Q: What does LDA give for C5H12N2S (P21/c, No. 14)?
A: The electron effective mass is 2.72 m_0.

Task: estimate the r²SCAN+D3(BJ) result for CHF3 (P63) (at 8 GPa) (remark: doubtful: two programs disagree under rVV10).
Answer: electron effective mass 2.43 m_0

Task: estimate the rVV10 result for C16H4F6P2Te2 (P-1, No. 2) (remark: doubtful).
Answer: electron effective mass 5.21 m_0

Task: estimate the MGGAC result for C10H10O4S2 (P-1, No. 2) (at p = 8 GPa).
Answer: electron effective mass 1.21 m_0

Task: estimate the rVV10 result for C7H4NiO2S7 (C2/c) (at 4 GPa).
Answer: electron effective mass 2.07 m_0

Task: estimate the GGA-PBEsol result for Sr2ZrSnO6 (Fm-3m, No. 225).
Answer: electron effective mass 0.37 m_0

Q: What does mBJ give for C4H7I2NS2 (Cc, No. 9) (at p = 5 GPa) (remark: doubtful)?
A: The electron effective mass is 6.89 m_0.

Task: estimate the rev-vdW-DF2 result for ScTaO4 (P21) (+4.5% shear strain between [100] and [010]).
Answer: electron effective mass 2.12 m_0

Task: estimate the GGA-PBEsol result for Sb2InSe4Cl (C2/m, No. 12).
Answer: electron effective mass 0.22 m_0

Q: What does r²SCAN give for ZnAl2S2TeSe (P1, No. 1) (using the ZnGa2S2TeSe cell parameters)?
A: The electron effective mass is 0.28 m_0.

Task: estimate the rev-vdW-DF2 result for SnGe3Se3Te (Pm, No. 6) (biaxially strained by +2.4% in the (001) plane, cell otherwise fixed).
Answer: electron effective mass 0.24 m_0

Q: What does LDA give for InSc3N4 (Imm2, No. 44)?
A: The electron effective mass is 0.59 m_0.

Task: estimate the r²SCAN result for Ag5FCl4 (I4/mmm).
Answer: electron effective mass 0.32 m_0

Q: What does r²SCAN+D3(BJ) give for XeF2 (xenon(II) fluoride) (I4/mmm, No. 139) (-1.5% [001] uniaxial strain)?
A: The electron effective mass is 1.28 m_0.

Q: What does r²SCAN+D3(BJ) give for SO3 (sulfur(VI) oxide) (P-421c, No. 114) (at p = 2 GPa)?
A: The electron effective mass is 0.75 m_0.

Task: estimate the BEEF-vdW result for ZrGeSi4N8 (I-4, No. 82).
Answer: electron effective mass 0.46 m_0